Relaxed structures from a DFT study of As at the Σ17 (530)[001] symmetric tilt grain boundary in bcc Mo

They can include metastable forms and reference structures, such as a clean host or a free molecule. Learned potentials proposed many of the starting structures, and made any amorphous part.

A periodic cell (1 As and 143 Mo atoms), relaxed in r2SCAN with the first 24 atoms held:
144
Lattice="9.4523 0 0 4.7262 9.186 0 0 0 26.3686" pbc="T T T"
Mo 3.284 4.9 0.523
Mo 6.435 4.9 0.523
Mo 9.585 4.9 0.523
Mo 4.811 7.105 0.649
Mo 7.962 7.105 0.649
Mo 11.112 7.105 0.649
Mo 2.116 0.154 1.606
Mo 5.267 0.154 1.606
Mo 8.418 0.154 1.606
Mo 3.649 2.293 1.946
Mo 6.8 2.293 1.946
Mo 9.951 2.293 1.946
Mo 6.012 6.886 24.422
Mo 9.163 6.886 24.422
Mo 12.314 6.886 24.422
Mo 4.479 4.747 24.763
Mo 7.63 4.747 24.763
Mo 10.781 4.747 24.763
Mo 2.448 2.512 25.72
Mo 5.598 2.512 25.72
Mo 8.749 2.512 25.72
Mo 0.921 0.307 25.845
Mo 4.072 0.307 25.845
Mo 7.223 0.307 25.845
Mo 5.049 4.439 2.582
Mo 8.2 4.437 2.582
Mo 11.351 4.44 2.582
Mo 3.483 6.631 3.043
Mo 6.636 6.632 3.045
Mo 9.785 6.633 3.041
Mo 5.147 8.747 3.641
Mo 8.298 8.75 3.645
Mo 11.448 8.749 3.645
Mo 1.993 1.764 4.179
Mo 5.143 1.764 4.178
Mo 8.295 1.764 4.179
Mo 3.542 3.905 4.703
Mo 6.692 3.906 4.702
Mo 9.842 3.91 4.702
Mo 5.114 6.065 5.237
Mo 8.264 6.067 5.235
Mo 11.414 6.066 5.24
Mo 6.699 8.22 5.796
Mo 9.851 8.218 5.792
Mo 12.999 8.215 5.791
Mo 3.55 1.195 6.32
Mo 6.701 1.196 6.319
Mo 9.849 1.197 6.309
Mo 1.964 3.353 6.878
Mo 5.114 3.35 6.876
Mo 8.266 3.359 6.872
Mo 3.543 5.515 7.4
Mo 6.694 5.514 7.399
Mo 9.845 5.523 7.407
Mo 5.13 7.664 7.948
Mo 8.28 7.661 7.942
Mo 11.436 7.67 7.949
Mo 1.981 0.644 8.498
Mo 5.13 0.635 8.492
Mo 8.291 0.648 8.467
Mo 3.522 2.782 9.024
Mo 6.666 2.778 9.024
Mo 9.823 2.785 9.018
Mo 5.088 4.978 9.547
Mo 8.239 4.984 9.539
Mo 11.391 4.987 9.543
Mo 13.064 7.106 10.142
Mo 6.753 7.096 10.152
Mo 9.908 7.108 10.165
Mo 0.466 0.107 10.585
Mo 3.614 0.084 10.572
Mo 6.786 0.101 10.594
Mo 8.159 2.266 11.248
Mo 4.989 2.241 11.289
Mo 1.837 2.27 11.269
Mo 3.39 4.399 11.578
Mo 6.528 4.407 11.574
Mo 9.675 4.417 11.586
Mo 5.454 6.645 12.582
Mo 11.788 6.612 12.592
Mo 8.592 6.669 12.578
Mo 6.931 8.897 12.635
As 10.248 8.789 12.653
Mo 13.322 8.873 12.67
Mo 4.561 4.284 13.725
Mo 7.716 4.289 13.709
Mo 10.868 4.285 13.713
Mo 2.951 2.113 13.946
Mo 6.134 2.104 13.902
Mo 9.308 2.112 13.884
Mo 8.931 9.074 14.706
Mo 5.77 9.069 14.781
Mo 12.089 9.05 14.799
Mo 4.255 6.906 15.138
Mo 7.399 6.939 15.118
Mo 10.553 6.903 15.143
Mo 2.813 4.776 15.772
Mo 5.967 4.775 15.76
Mo 9.11 4.772 15.768
Mo 4.382 2.57 16.238
Mo 7.523 2.572 16.227
Mo 10.675 2.571 16.244
Mo 2.73 0.445 16.819
Mo 5.869 0.438 16.813
Mo 9.029 0.446 16.82
Mo 9.029 7.45 17.345
Mo 5.888 7.44 17.356
Mo 12.188 7.436 17.366
Mo 4.337 5.288 17.885
Mo 7.486 5.293 17.878
Mo 10.636 5.296 17.882
Mo 2.763 3.128 18.422
Mo 5.914 3.122 18.418
Mo 9.063 3.124 18.419
Mo 1.18 0.971 18.977
Mo 4.329 0.969 18.968
Mo 7.478 0.97 18.971
Mo 4.327 7.993 19.497
Mo 7.48 7.991 19.495
Mo 10.626 7.991 19.497
Mo 9.062 5.83 20.048
Mo 5.912 5.827 20.053
Mo 12.213 5.829 20.055
Mo 4.335 3.659 20.579
Mo 7.486 3.663 20.578
Mo 10.637 3.662 20.579
Mo 2.748 1.504 21.131
Mo 5.9 1.504 21.133
Mo 9.049 1.504 21.134
Mo 5.902 8.526 21.67
Mo 9.053 8.527 21.668
Mo 12.202 8.528 21.669
Mo 4.357 6.378 22.192
Mo 7.509 6.379 22.193
Mo 10.659 6.379 22.193
Mo 2.787 4.176 22.722
Mo 5.938 4.177 22.722
Mo 9.087 4.178 22.721
Mo 1.12 2.053 23.329
Mo 4.272 2.053 23.328
Mo 7.423 2.054 23.33
Mo 7.414 9.044 23.784
Mo 10.565 9.044 23.787
Mo 13.716 9.043 23.787

A periodic cell (1 As and 143 Mo atoms), relaxed in r2SCAN with the first 24 atoms held:
144
Lattice="9.4523 0 0 4.7262 9.186 0 0 0 26.3686" pbc="T T T"
Mo 3.284 4.9 0.523
Mo 6.435 4.9 0.523
Mo 9.585 4.9 0.523
Mo 4.811 7.105 0.649
Mo 7.962 7.105 0.649
Mo 11.112 7.105 0.649
Mo 2.116 0.154 1.606
Mo 5.267 0.154 1.606
Mo 8.418 0.154 1.606
Mo 3.649 2.293 1.946
Mo 6.8 2.293 1.946
Mo 9.951 2.293 1.946
Mo 6.012 6.886 24.422
Mo 9.163 6.886 24.422
Mo 12.314 6.886 24.422
Mo 4.479 4.747 24.763
Mo 7.63 4.747 24.763
Mo 10.781 4.747 24.763
Mo 2.448 2.512 25.72
Mo 5.598 2.512 25.72
Mo 8.749 2.512 25.72
Mo 0.921 0.307 25.845
Mo 4.072 0.307 25.845
Mo 7.223 0.307 25.845
Mo 5.05 4.438 2.577
Mo 8.201 4.441 2.584
Mo 11.352 4.442 2.583
Mo 3.485 6.635 3.043
Mo 6.634 6.635 3.043
Mo 9.787 6.636 3.044
Mo 5.148 8.758 3.647
Mo 8.299 8.753 3.646
Mo 11.451 8.754 3.646
Mo 1.992 1.767 4.179
Mo 5.144 1.766 4.179
Mo 8.296 1.768 4.182
Mo 3.543 3.91 4.705
Mo 6.696 3.911 4.704
Mo 9.846 3.909 4.7
Mo 5.118 6.074 5.228
Mo 8.268 6.073 5.237
Mo 11.419 6.074 5.24
Mo 6.703 8.225 5.795
Mo 9.854 8.222 5.796
Mo 13.005 8.224 5.797
Mo 3.556 1.199 6.318
Mo 6.705 1.202 6.322
Mo 9.856 1.211 6.334
Mo 1.97 3.358 6.869
Mo 5.12 3.359 6.872
Mo 8.268 3.363 6.873
Mo 3.552 5.523 7.396
Mo 6.69 5.528 7.389
Mo 9.85 5.519 7.391
Mo 5.139 7.678 7.949
Mo 8.291 7.673 7.954
Mo 11.443 7.682 7.956
Mo 1.987 0.65 8.491
Mo 5.138 0.646 8.497
Mo 8.285 0.655 8.49
Mo 3.536 2.786 9.015
Mo 6.678 2.794 9.017
Mo 9.833 2.811 9.043
Mo 5.106 4.997 9.529
Mo 8.239 4.991 9.531
Mo 11.425 4.992 9.507
Mo 9.939 7.104 10.149
Mo 6.771 7.11 10.159
Mo 13.079 7.125 10.153
Mo 0.488 0.117 10.606
Mo 3.637 0.104 10.597
Mo 6.784 0.129 10.61
Mo 1.851 2.278 11.265
Mo 4.998 2.269 11.266
Mo 8.168 2.267 11.257
As 9.699 4.445 11.491
Mo 3.418 4.435 11.569
Mo 6.506 4.41 11.588
Mo 5.477 6.683 12.564
Mo 11.825 6.681 12.592
Mo 8.676 6.614 12.667
Mo 10.119 8.827 12.662
Mo 6.988 8.865 12.664
Mo 13.289 8.86 12.664
Mo 4.558 4.298 13.711
Mo 7.695 4.255 13.712
Mo 10.811 4.253 13.666
Mo 2.998 2.11 13.846
Mo 6.147 2.075 13.853
Mo 9.279 2.048 13.957
Mo 5.774 9.042 14.789
Mo 12.063 9.049 14.785
Mo 8.91 9.065 14.787
Mo 4.235 6.9 15.143
Mo 7.395 6.905 15.121
Mo 10.534 6.896 15.121
Mo 2.8 4.751 15.724
Mo 9.113 4.755 15.743
Mo 5.963 4.751 15.751
Mo 4.37 2.567 16.224
Mo 7.521 2.557 16.243
Mo 10.68 2.568 16.23
Mo 2.725 0.433 16.829
Mo 5.871 0.431 16.821
Mo 9.023 0.436 16.831
Mo 5.877 7.419 17.356
Mo 9.028 7.421 17.355
Mo 12.18 7.42 17.356
Mo 4.325 5.28 17.882
Mo 7.481 5.277 17.877
Mo 10.63 5.278 17.869
Mo 2.755 3.119 18.413
Mo 5.906 3.114 18.415
Mo 9.057 3.116 18.415
Mo 1.171 0.958 18.972
Mo 4.322 0.958 18.975
Mo 7.471 0.958 18.975
Mo 4.323 7.979 19.498
Mo 7.472 7.978 19.499
Mo 10.625 7.978 19.497
Mo 5.905 5.816 20.049
Mo 9.057 5.817 20.052
Mo 12.208 5.817 20.05
Mo 4.33 3.65 20.578
Mo 7.48 3.653 20.578
Mo 10.632 3.653 20.576
Mo 2.747 1.497 21.132
Mo 5.897 1.496 21.131
Mo 9.049 1.497 21.13
Mo 5.899 8.519 21.668
Mo 9.05 8.52 21.669
Mo 12.201 8.519 21.67
Mo 4.356 6.373 22.191
Mo 7.507 6.373 22.195
Mo 10.657 6.373 22.193
Mo 2.784 4.173 22.72
Mo 5.935 4.172 22.72
Mo 9.085 4.172 22.722
Mo 1.118 2.05 23.328
Mo 4.269 2.05 23.329
Mo 7.42 2.05 23.329
Mo 7.414 9.041 23.786
Mo 10.564 9.041 23.786
Mo 13.715 9.04 23.785

A periodic cell (1 As and 144 Mo atoms), relaxed in r2SCAN with the first 24 atoms held:
145
Lattice="9.4523 0 0 4.7262 9.186 0 0 0 26.3686" pbc="T T T"
Mo 3.284 4.9 0.523
Mo 6.435 4.9 0.523
Mo 9.585 4.9 0.523
Mo 4.811 7.105 0.649
Mo 7.962 7.105 0.649
Mo 11.112 7.105 0.649
Mo 2.116 0.154 1.606
Mo 5.267 0.154 1.606
Mo 8.418 0.154 1.606
Mo 3.649 2.293 1.946
Mo 6.8 2.293 1.946
Mo 9.951 2.293 1.946
Mo 6.012 6.886 24.422
Mo 9.163 6.886 24.422
Mo 12.314 6.886 24.422
Mo 4.479 4.747 24.763
Mo 7.63 4.747 24.763
Mo 10.781 4.747 24.763
Mo 2.448 2.512 25.72
Mo 5.598 2.512 25.72
Mo 8.749 2.512 25.72
Mo 0.921 0.307 25.845
Mo 4.072 0.307 25.845
Mo 7.223 0.307 25.845
Mo 5.06 4.443 2.568
Mo 8.212 4.442 2.568
Mo 11.362 4.442 2.567
Mo 3.501 6.64 3.024
Mo 6.652 6.637 3.023
Mo 9.803 6.64 3.023
Mo 5.169 8.758 3.628
Mo 8.321 8.755 3.625
Mo 11.471 8.759 3.629
Mo 2.024 1.777 4.154
Mo 5.178 1.776 4.153
Mo 8.325 1.776 4.156
Mo 3.576 3.924 4.678
Mo 6.727 3.921 4.681
Mo 9.876 3.924 4.675
Mo 5.152 6.084 5.207
Mo 8.302 6.082 5.208
Mo 11.454 6.086 5.207
Mo 6.741 8.23 5.753
Mo 9.893 8.236 5.762
Mo 13.043 8.239 5.764
Mo 3.601 1.21 6.273
Mo 6.751 1.215 6.287
Mo 9.898 1.216 6.284
Mo 2.023 3.389 6.823
Mo 5.18 3.383 6.828
Mo 8.319 3.38 6.837
Mo 6.751 5.542 7.363
Mo 9.901 5.547 7.36
Mo 3.602 5.552 7.358
Mo 5.191 7.697 7.912
Mo 8.346 7.694 7.91
Mo 11.499 7.702 7.918
Mo 2.054 0.657 8.403
Mo 5.208 0.668 8.447
Mo 8.349 0.669 8.453
Mo 3.64 2.832 8.914
Mo 9.898 2.826 8.943
Mo 6.765 2.812 8.987
Mo 5.173 5.024 9.506
Mo 8.314 5.022 9.504
Mo 11.475 5.04 9.486
Mo 6.82 7.132 10.09
Mo 9.982 7.138 10.107
Mo 13.12 7.144 10.119
Mo 0.55 0.113 10.541
Mo 3.716 0.116 10.548
Mo 6.844 0.138 10.595
Mo 2.117 2.327 10.927
Mo 5.119 2.291 11.201
Mo 8.286 2.299 11.196
Mo 3.496 4.466 11.53
Mo 9.769 4.494 11.524
Mo 6.62 4.423 11.569
Mo 8.608 6.659 12.449
Mo 5.448 6.658 12.462
Mo 11.771 6.648 12.565
Mo 7.07 8.768 12.642
Mo 13.299 8.84 12.661
Mo 10.145 8.876 12.66
As 0.888 1.63 12.847
Mo 3.343 2.111 13.739
Mo 10.809 4.168 13.707
Mo 4.559 4.392 13.709
Mo 6.057 2.065 13.831
Mo 7.699 4.423 13.771
Mo 8.703 2.118 14.445
Mo 5.677 9.03 14.813
Mo 8.872 8.982 14.795
Mo 11.959 8.987 14.795
Mo 10.473 6.838 15.128
Mo 4.172 6.918 15.163
Mo 7.319 6.892 15.175
Mo 2.735 4.725 15.748
Mo 5.89 4.764 15.826
Mo 9.042 4.75 15.858
Mo 4.294 2.547 16.242
Mo 10.587 2.552 16.32
Mo 7.338 2.574 16.435
Mo 2.65 0.419 16.837
Mo 5.793 0.398 16.868
Mo 8.935 0.398 16.911
Mo 5.813 7.426 17.392
Mo 8.965 7.412 17.39
Mo 12.116 7.404 17.381
Mo 4.263 5.275 17.91
Mo 7.418 5.285 17.946
Mo 10.583 5.269 17.92
Mo 2.703 3.102 18.452
Mo 5.835 3.109 18.488
Mo 9.006 3.106 18.486
Mo 1.121 0.945 19.006
Mo 4.262 0.945 19.003
Mo 7.414 0.932 19.035
Mo 4.274 7.964 19.541
Mo 7.422 7.978 19.528
Mo 10.573 7.966 19.529
Mo 5.861 5.818 20.083
Mo 9.015 5.814 20.083
Mo 12.165 5.813 20.077
Mo 4.285 3.644 20.602
Mo 7.437 3.645 20.62
Mo 10.596 3.643 20.609
Mo 2.709 1.488 21.161
Mo 5.855 1.485 21.169
Mo 9.012 1.488 21.164
Mo 5.87 8.515 21.693
Mo 9.019 8.516 21.691
Mo 12.169 8.512 21.698
Mo 4.328 6.366 22.21
Mo 7.481 6.372 22.211
Mo 10.63 6.367 22.209
Mo 2.765 4.167 22.737
Mo 5.918 4.167 22.737
Mo 9.07 4.165 22.74
Mo 1.102 2.047 23.348
Mo 4.249 2.048 23.343
Mo 7.402 2.046 23.351
Mo 7.399 9.035 23.803
Mo 10.549 9.033 23.804
Mo 13.702 9.035 23.801

A periodic cell (1 As and 143 Mo atoms), relaxed in r2SCAN with the first 24 atoms held:
144
Lattice="9.4523 0 0 4.7262 9.186 0 0 0 26.3686" pbc="T T T"
Mo 3.284 4.9 0.523
Mo 6.435 4.9 0.523
Mo 9.585 4.9 0.523
Mo 4.811 7.105 0.649
Mo 7.962 7.105 0.649
Mo 11.112 7.105 0.649
Mo 2.116 0.154 1.606
Mo 5.267 0.154 1.606
Mo 8.418 0.154 1.606
Mo 3.649 2.293 1.946
Mo 6.8 2.293 1.946
Mo 9.951 2.293 1.946
Mo 6.012 6.886 24.422
Mo 9.163 6.886 24.422
Mo 12.314 6.886 24.422
Mo 4.479 4.747 24.763
Mo 7.63 4.747 24.763
Mo 10.781 4.747 24.763
Mo 2.448 2.512 25.72
Mo 5.598 2.512 25.72
Mo 8.749 2.512 25.72
Mo 0.921 0.307 25.845
Mo 4.072 0.307 25.845
Mo 7.223 0.307 25.845
Mo 5.041 4.447 2.579
Mo 8.192 4.448 2.58
Mo 11.343 4.449 2.581
Mo 3.473 6.642 3.039
Mo 6.623 6.643 3.039
Mo 9.775 6.643 3.041
Mo 5.136 8.764 3.647
Mo 8.288 8.763 3.646
Mo 11.439 8.762 3.647
Mo 1.978 1.779 4.175
Mo 5.13 1.778 4.174
Mo 8.28 1.78 4.174
Mo 3.526 3.924 4.699
Mo 6.677 3.922 4.697
Mo 9.829 3.924 4.7
Mo 5.095 6.088 5.233
Mo 8.248 6.085 5.23
Mo 11.398 6.088 5.237
Mo 6.682 8.241 5.786
Mo 9.833 8.241 5.791
Mo 12.982 8.242 5.787
Mo 3.531 1.221 6.314
Mo 6.683 1.218 6.317
Mo 9.83 1.222 6.321
Mo 1.941 3.385 6.873
Mo 5.091 3.377 6.866
Mo 8.245 3.382 6.868
Mo 3.512 5.541 7.395
Mo 6.66 5.541 7.379
Mo 9.821 5.547 7.392
Mo 5.098 7.704 7.944
Mo 8.252 7.699 7.935
Mo 11.404 7.703 7.957
Mo 1.942 0.688 8.478
Mo 5.105 0.678 8.487
Mo 8.246 0.679 8.491
Mo 3.497 2.816 9.021
Mo 6.644 2.813 9.01
Mo 9.801 2.836 9.024
Mo 5.053 5.01 9.527
Mo 8.198 5.006 9.505
Mo 11.365 5.026 9.559
Mo 6.7 7.148 10.09
Mo 9.859 7.139 10.141
Mo 13.02 7.145 10.139
Mo 0.435 0.171 10.594
Mo 3.586 0.163 10.557
Mo 6.728 0.158 10.643
Mo 1.847 2.311 11.247
Mo 8.169 2.318 11.236
Mo 5.011 2.293 11.266
Mo 3.395 4.436 11.594
Mo 6.498 4.42 11.576
Mo 9.651 4.525 11.605
As 8.245 6.646 12.358
Mo 5.316 6.694 12.43
Mo 11.719 6.68 12.562
Mo 6.934 8.898 12.637
Mo 10.041 8.789 12.673
Mo 13.229 8.882 12.653
Mo 4.639 4.266 13.714
Mo 10.954 4.25 13.7
Mo 7.852 4.353 13.69
Mo 3.066 2.085 13.849
Mo 6.249 2.057 13.778
Mo 9.372 2.078 13.822
Mo 5.786 9.014 14.781
Mo 12.087 9.028 14.803
Mo 8.945 9.065 14.841
Mo 4.265 6.874 15.109
Mo 7.446 6.86 15.144
Mo 10.596 6.874 15.163
Mo 2.87 4.72 15.768
Mo 6.033 4.72 15.765
Mo 9.189 4.712 15.793
Mo 4.427 2.539 16.228
Mo 7.58 2.541 16.205
Mo 10.728 2.524 16.236
Mo 2.748 0.415 16.838
Mo 5.907 0.421 16.841
Mo 9.059 0.41 16.825
Mo 5.916 7.394 17.347
Mo 9.061 7.393 17.362
Mo 12.212 7.396 17.353
Mo 10.677 5.248 17.899
Mo 4.372 5.253 17.879
Mo 7.52 5.252 17.885
Mo 2.795 3.09 18.425
Mo 5.948 3.093 18.424
Mo 9.095 3.086 18.426
Mo 1.202 0.933 18.977
Mo 4.355 0.938 18.977
Mo 7.508 0.936 18.971
Mo 4.352 7.959 19.5
Mo 7.505 7.957 19.498
Mo 10.655 7.961 19.501
Mo 5.933 5.802 20.053
Mo 9.085 5.799 20.058
Mo 12.237 5.801 20.058
Mo 4.355 3.636 20.58
Mo 7.504 3.636 20.579
Mo 10.655 3.634 20.584
Mo 2.767 1.483 21.134
Mo 5.919 1.484 21.135
Mo 9.069 1.482 21.134
Mo 5.917 8.507 21.671
Mo 9.068 8.507 21.671
Mo 12.22 8.507 21.668
Mo 4.37 6.362 22.193
Mo 7.52 6.362 22.194
Mo 10.671 6.362 22.195
Mo 2.797 4.161 22.726
Mo 5.947 4.163 22.725
Mo 9.098 4.162 22.726
Mo 1.131 2.042 23.332
Mo 4.282 2.043 23.331
Mo 7.432 2.042 23.33
Mo 7.422 9.034 23.786
Mo 10.573 9.032 23.788
Mo 13.724 9.033 23.786

A periodic cell (1 As and 143 Mo atoms), relaxed in r2SCAN with the first 24 atoms held:
144
Lattice="9.4523 0 0 4.7262 9.186 0 0 0 26.3686" pbc="T T T"
Mo 3.284 4.9 0.523
Mo 6.435 4.9 0.523
Mo 9.585 4.9 0.523
Mo 4.811 7.105 0.649
Mo 7.962 7.105 0.649
Mo 11.112 7.105 0.649
Mo 2.116 0.154 1.606
Mo 5.267 0.154 1.606
Mo 8.418 0.154 1.606
Mo 3.649 2.293 1.946
Mo 6.8 2.293 1.946
Mo 9.951 2.293 1.946
Mo 6.012 6.886 24.422
Mo 9.163 6.886 24.422
Mo 12.314 6.886 24.422
Mo 4.479 4.747 24.763
Mo 7.63 4.747 24.763
Mo 10.781 4.747 24.763
Mo 2.448 2.512 25.72
Mo 5.598 2.512 25.72
Mo 8.749 2.512 25.72
Mo 0.921 0.307 25.845
Mo 4.072 0.307 25.845
Mo 7.223 0.307 25.845
Mo 5.056 4.429 2.582
Mo 8.205 4.428 2.583
Mo 11.356 4.429 2.582
Mo 3.496 6.624 3.04
Mo 6.647 6.625 3.038
Mo 9.796 6.621 3.037
Mo 5.153 8.737 3.642
Mo 8.304 8.735 3.64
Mo 11.456 8.736 3.641
Mo 1.999 1.748 4.177
Mo 5.152 1.751 4.18
Mo 8.302 1.75 4.185
Mo 3.552 3.889 4.702
Mo 6.704 3.891 4.697
Mo 9.854 3.889 4.703
Mo 5.124 6.043 5.237
Mo 8.273 6.041 5.235
Mo 11.426 6.046 5.232
Mo 6.711 8.197 5.79
Mo 9.865 8.19 5.782
Mo 13.016 8.196 5.791
Mo 3.569 1.169 6.303
Mo 6.718 1.172 6.317
Mo 9.864 1.176 6.315
Mo 1.981 3.329 6.87
Mo 5.132 3.329 6.877
Mo 8.285 3.328 6.883
Mo 3.56 5.491 7.396
Mo 6.708 5.482 7.398
Mo 9.855 5.487 7.399
Mo 5.148 7.634 7.942
Mo 8.301 7.62 7.927
Mo 11.455 7.625 7.943
Mo 2.018 0.618 8.455
Mo 5.169 0.609 8.459
Mo 8.309 0.618 8.49
Mo 3.549 2.749 9.007
Mo 6.688 2.748 9.035
Mo 9.847 2.75 9.048
Mo 5.09 4.96 9.544
Mo 11.391 4.961 9.509
Mo 8.246 4.951 9.558
Mo 6.768 7.067 10.135
Mo 9.926 7.072 10.146
Mo 13.078 7.061 10.157
Mo 3.704 0.006 10.529
Mo 6.812 0.046 10.569
Mo 0.524 0.076 10.555
As 1.956 2.148 11.338
Mo 5.007 2.213 11.277
Mo 8.113 2.221 11.32
Mo 3.345 4.344 11.562
Mo 6.513 4.383 11.579
Mo 9.673 4.367 11.587
Mo 8.611 6.647 12.558
Mo 5.49 6.655 12.627
Mo 11.783 6.654 12.608
Mo 7.017 8.928 12.624
Mo 13.348 8.853 12.641
Mo 10.209 8.836 12.651
Mo 4.509 4.313 13.694
Mo 7.661 4.321 13.727
Mo 10.799 4.334 13.756
Mo 6.057 2.149 13.954
Mo 2.872 2.13 14.054
Mo 9.156 2.148 14.051
Mo 8.898 9.114 14.737
Mo 12.058 9.113 14.747
Mo 5.748 9.12 14.752
Mo 10.522 6.949 15.132
Mo 4.215 6.951 15.13
Mo 7.363 6.964 15.114
Mo 2.787 4.823 15.774
Mo 5.928 4.815 15.761
Mo 9.082 4.823 15.781
Mo 4.35 2.615 16.25
Mo 7.5 2.612 16.254
Mo 10.653 2.612 16.273
Mo 2.714 0.47 16.824
Mo 5.861 0.472 16.816
Mo 9.012 0.467 16.828
Mo 5.867 7.477 17.35
Mo 9.012 7.48 17.351
Mo 12.165 7.477 17.355
Mo 4.316 5.322 17.887
Mo 7.463 5.323 17.885
Mo 10.616 5.323 17.894
Mo 2.741 3.151 18.426
Mo 5.894 3.152 18.429
Mo 9.042 3.151 18.43
Mo 1.158 0.992 18.982
Mo 4.31 0.993 18.976
Mo 7.458 0.992 18.982
Mo 4.312 8.012 19.503
Mo 7.463 8.012 19.502
Mo 10.612 8.014 19.499
Mo 5.896 5.853 20.053
Mo 9.046 5.853 20.055
Mo 12.199 5.852 20.055
Mo 4.323 3.679 20.583
Mo 7.472 3.681 20.581
Mo 10.624 3.68 20.587
Mo 2.739 1.52 21.137
Mo 5.889 1.519 21.139
Mo 9.04 1.52 21.139
Mo 5.891 8.542 21.674
Mo 9.042 8.542 21.672
Mo 12.192 8.542 21.673
Mo 4.349 6.391 22.196
Mo 7.5 6.391 22.195
Mo 10.651 6.393 22.196
Mo 2.779 4.189 22.721
Mo 5.93 4.188 22.721
Mo 9.081 4.189 22.722
Mo 1.111 2.062 23.332
Mo 4.261 2.062 23.331
Mo 7.412 2.063 23.33
Mo 7.408 9.05 23.788
Mo 13.71 9.05 23.788
Mo 10.559 9.051 23.789

A periodic cell (1 As and 144 Mo atoms), relaxed in r2SCAN with the first 24 atoms held:
145
Lattice="9.4523 0 0 4.7262 9.186 0 0 0 26.3686" pbc="T T T"
Mo 3.284 4.9 0.523
Mo 6.435 4.9 0.523
Mo 9.585 4.9 0.523
Mo 4.811 7.105 0.649
Mo 7.962 7.105 0.649
Mo 11.112 7.105 0.649
Mo 2.116 0.154 1.606
Mo 5.267 0.154 1.606
Mo 8.418 0.154 1.606
Mo 3.649 2.293 1.946
Mo 6.8 2.293 1.946
Mo 9.951 2.293 1.946
Mo 6.012 6.886 24.422
Mo 9.163 6.886 24.422
Mo 12.314 6.886 24.422
Mo 4.479 4.747 24.763
Mo 7.63 4.747 24.763
Mo 10.781 4.747 24.763
Mo 2.448 2.512 25.72
Mo 5.598 2.512 25.72
Mo 8.749 2.512 25.72
Mo 0.921 0.307 25.845
Mo 4.072 0.307 25.845
Mo 7.223 0.307 25.845
Mo 5.035 4.426 2.568
Mo 8.185 4.424 2.563
Mo 11.337 4.426 2.566
Mo 3.464 6.619 3.021
Mo 6.612 6.62 3.019
Mo 9.765 6.62 3.02
Mo 5.124 8.73 3.628
Mo 8.275 8.732 3.625
Mo 11.429 8.73 3.625
Mo 1.962 1.747 4.16
Mo 5.113 1.748 4.16
Mo 8.264 1.745 4.16
Mo 3.507 3.888 4.684
Mo 6.656 3.886 4.68
Mo 9.809 3.879 4.672
Mo 5.07 6.04 5.21
Mo 8.219 6.034 5.197
Mo 11.375 6.038 5.207
Mo 9.806 8.193 5.75
Mo 6.649 8.189 5.753
Mo 12.959 8.185 5.763
Mo 3.499 1.174 6.286
Mo 6.651 1.168 6.286
Mo 9.803 1.162 6.288
Mo 1.909 3.319 6.84
Mo 5.053 3.329 6.849
Mo 8.207 3.319 6.838
Mo 9.771 5.461 7.329
Mo 3.475 5.474 7.38
Mo 6.617 5.475 7.367
Mo 5.052 7.606 7.922
Mo 8.187 7.628 7.853
Mo 11.374 7.624 7.882
Mo 1.915 0.612 8.441
Mo 5.064 0.633 8.42
Mo 8.224 0.61 8.435
Mo 3.448 2.738 9.019
Mo 6.589 2.744 8.997
Mo 9.748 2.724 8.987
Mo 4.997 4.928 9.54
Mo 8.124 4.911 9.481
Mo 11.292 4.893 9.472
Mo 9.725 7.101 9.891
Mo 6.688 7.05 10.117
Mo 12.965 7.065 10.161
Mo 0.443 0.006 10.524
Mo 3.577 0.041 10.498
Mo 6.74 0.09 10.474
Mo 1.749 2.179 11.281
Mo 4.88 2.16 11.341
Mo 8.038 2.171 11.254
Mo 9.496 4.228 11.57
Mo 3.295 4.338 11.581
Mo 6.443 4.332 11.582
As 10.896 6.256 11.82
Mo 8.384 6.715 12.558
Mo 10.401 8.692 12.632
Mo 5.691 6.628 12.69
Mo 7.13 8.977 12.653
Mo 13.407 9.036 12.695
Mo 12.586 6.641 13.389
Mo 4.618 4.288 13.73
Mo 7.71 4.317 13.721
Mo 10.906 4.338 13.733
Mo 6.137 2.116 13.995
Mo 2.978 2.218 14.02
Mo 9.289 2.188 14.047
Mo 9.051 9.146 14.694
Mo 5.891 9.184 14.799
Mo 12.193 9.163 14.84
Mo 7.512 6.986 15.157
Mo 10.674 6.983 15.273
Mo 4.488 6.998 15.39
Mo 2.9 4.825 15.838
Mo 6.044 4.814 15.803
Mo 9.185 4.845 15.781
Mo 4.446 2.635 16.292
Mo 7.599 2.643 16.292
Mo 10.75 2.661 16.299
Mo 2.833 0.507 16.836
Mo 5.956 0.506 16.864
Mo 9.125 0.52 16.89
Mo 5.987 7.512 17.427
Mo 9.114 7.508 17.384
Mo 12.263 7.507 17.43
Mo 7.564 5.342 17.925
Mo 10.706 5.34 17.934
Mo 4.411 5.328 17.958
Mo 2.828 3.168 18.468
Mo 5.98 3.171 18.459
Mo 9.131 3.185 18.46
Mo 1.239 1.022 19.011
Mo 4.384 1.016 19.009
Mo 7.535 1.019 19.015
Mo 7.54 8.036 19.529
Mo 10.68 8.034 19.54
Mo 4.388 8.037 19.551
Mo 5.964 5.864 20.094
Mo 9.111 5.868 20.086
Mo 12.262 5.865 20.089
Mo 4.377 3.689 20.616
Mo 7.527 3.696 20.611
Mo 10.677 3.694 20.613
Mo 2.791 1.53 21.161
Mo 5.941 1.533 21.161
Mo 9.092 1.536 21.164
Mo 5.935 8.556 21.692
Mo 9.086 8.555 21.694
Mo 12.234 8.555 21.695
Mo 4.388 6.399 22.218
Mo 7.54 6.402 22.213
Mo 10.689 6.402 22.217
Mo 2.808 4.192 22.738
Mo 5.961 4.192 22.738
Mo 9.111 4.194 22.738
Mo 1.137 2.066 23.348
Mo 7.439 2.066 23.348
Mo 4.288 2.066 23.35
Mo 7.425 9.051 23.8
Mo 10.576 9.054 23.798
Mo 13.726 9.051 23.801
